Computed values

r²SCAN+rVV10+SOC predicts that the Se adatom on free-standing monolayer SnSe (puckered) (remark: one charge is never the lowest in HSE06 (negative U); such values missed their lab check) has a transition level above valence band (+2/+1) of -0.25 eV, a transition level below conduction band (+2/+1) of 1.55 eV, a transition level relative to the vacuum level (+2/+1) of -4.89 eV, a transition level above valence band (+1/0) of -0.36 eV, a transition level below conduction band (+1/0) of 1.66 eV and a transition level relative to the vacuum level (+1/0) of -5.01 eV.